First-principles data

1. rhombohedral Sc6Hf4C8Bi (R-3m, #166): r2SCAN magnetic moment per atom 0.0 μB per atom
2. trigonal ScCuTe2 (P3m1, #156): r²SCAN+rVV10 magnetic moment per atom 0.0 μB per atom
3. FeB-type PtNd: r2SCAN (remark: 4f moments left out) magnetic moment per atom 0.0 μB per atom
4. cubic potassium antimony hexafluoride: r2SCAN magnetic moment per atom 0.0 μB per atom